First-principles data

Compound, Space group, System, measured, Theory, Result
W, Im-3m, "(111) surface, 14.6 Å film", "work function = 4.6 eV ((111) face, clean substrate before CO adsorption)", WC, WF 4.3 eV
Lu2Al2GeSi, Imm2, "(100) surface, 7.9 Å film", -, PBE, WF 3.5 eV
zinc-blende GaAs, F-43m, -, "band gap = 1.42 eV (cubic, direct)", r²SCAN, theoretical minimum direct energy gap 0.841 eV
tetragonal WSi2, I4/mmm, "(001) surface, 15.6 Å film", WSi2 (I4/mmm): work function = 4.7 eV (approximate mid-value of reported values), WC, WF 4.5 eV